DFT results

Within hybrid DFT (HSE06), Pt2CoAl3 (P4/mmm) is found to have a volume of 13.3 Å³/atom.
Cu2HgSnS4 (I-42m) was studied in MACE-MPA-0 (machine-learned potential), where its volume equals 22.0 Å³/atom.
Hf₃ZrSn₂ (P4̄m2) was studied in DFT (PBEsol), where its volume equals 21.8 Å³/atom.
Within MACE-MPA-0 (machine-learned potential), SrFe₂SiP (I4mm) is found to have a volume of 16.6 Å³/atom.
Within DFT (PBEsol), TaNb₃CN (Imm2) is found to have a volume of 13.7 Å³/atom.
Within PBEsol+D3, CsRbKSb (F4̄3m) is found to have a volume of 39.6 Å³/atom.
Within PET-MAD-S 1.6 (machine-learned potential), TiZr₂Ru (I4/mmm) is found to have a volume of 19.0 Å³/atom.
Within DFT (PBEsol), In4GaP3As2 (R3m) (+3% uniaxial strain along [11-20]) is found to have a volume of 25.7 Å³/atom.